formula & system & theory & remark & +2/-1 CTL referenced to the VBM of amorphous InGaZn₄O₇ [eV] \\
\hline
O_i point defect near the interface of a-Al₂O₃ on a-InGaZn₄O₇ & 0.1 Å into the amorphous Al2O3 from interface 1, bonded to 2 O at charge +2, bonded to 2 Al + 3 Zn at charge -2 & TASK & one site in one model; a metastable level in HSE06; the glass itself may hold the carrier; the defect moves or rebonds away from this site; not converged with the cell's size; its depth differs with its charge; the same calculation in HSE06 missed its lab check & 0.02 \\